trigonal SnWO$_3$ [P-3], without spin polarization | r2SCAN+rVV10 | density: 8.34 g/cm³ | cohesive energy: 5.82 eV/atom | states at Fermi level: 0.048 per eV per atom
rhombohedral MgNbO$_3$ [R3c] | r²SCAN | density: 4.95 g/cm³ | energy above competing phases: 127 meV/atom | cohesive energy: 6.12 eV/atom | states at Fermi level: 0.16 per eV per atom
monoclinic SiAs$_2$S$_5$ [P2$_1$/c] | r2SCAN+rVV10 | formation energy: -0.39 eV/atom
orthorhombic La$_2$FeGe$_4$ [Amm2] | GGA-PBEsol (remark: the magnetic order is undecided) | largest atomic moment: 1.37 μB | magnetisation: 0.14 T | size of the spin polarisation at Fermi level: 14 % | lead of parallel spins over the best other order: 0.0 meV per magnetic atom
hexagonal SmTc$_3$B$_2$ [P6/mmm] | r²SCAN | volume: 14.0 Å³/atom
monoclinic AsSeS [C2/m] | HSE | calculated least direct gap: 0.91 eV | calculated band gap with spin-orbit coupling: 0.54 eV
tetragonal Be$_6$SiC$_4$ [P-4m2] | AFQMC on cohesion (against r2SCAN) | correction by AFQMC to the cohesive energy: -0.16 eV per atom
orthorhombic Mn$_2$VS$_4$ [Imma] | r2SCAN+rVV10 | magnetic moment: 0.86 μB/atom
orthorhombic ReBr$_2$Cl$_2$ [Fdd2] | r2SCAN+rVV10 | calculated least direct gap: 1.23 eV
monoclinic FeGeO$_3$(OH) [Cc] | r²SCAN | volume: 8.7 Å³/atom
Ni7Fe22O40 [C2] | r2SCAN+U | shear modulus: 73 GPa | Young's modulus: 195 GPa
orthorhombic Fe$_3$ScO$_6$ [Pna2$_1$] | r2SCAN+U | density: 4.60 g/cm³ | energy above competing phases: 57 meV/atom